Calculated properties

MnFe5In4 (space group P4/mmm) | LDA | net moment 1.00 μB/atom
C₂H₈N₆NiS₂ (space group P2₁/c, #14) | HSE06 | calculated smallest direct gap 3.327 eV
Mn₂₃C₆ (space group Fm-3m, #225), at 6 GPa | PBEsol (remark: doubtful) | density of states within about 0.4 eV of the Fermi level 1.140 states/eV per atom | spin polarisation near the Fermi level 5.37 % | largest spin moment on one atom 1.487 μB
ErZrCo₂ (space group P4/mmm, #123) | PBEsol (remark: doubtful) | shortest distance from Co to another atom 2.673 Å